Calculated properties

| Compound | Symmetry | Method | Result |
|---|---|---|---|
| hexagonal SrCuGe | P63/mmc, No. 194 | r2SCAN+D3(BJ)-ATM | atomic volume 23 Å³/atom |
| LaPdAg2 | R3m | DFT-HSE06 | average DOS within approximately ±0.2 eV of the Fermi level 0.397 states/eV per atom; average electron speed at the Fermi level 6.405 10⁵ m/s |